With PET-MAD-S 1.6 (machine-learned potential), we obtain for the point defect Nb(Ta) (4-fold site) in Ta5B2Ge in No. 69 (1 out of 20) a substitution energy E_sub of 0.00 eV.

Calculations on the point defect Ag(Mg) in MgSc2Ni in No. 123 (1 out of 8) with GAM (remark: doubtful: it includes the strain energy of another functional's geometry) yield a substitution energy E_sub of -0.21 eV.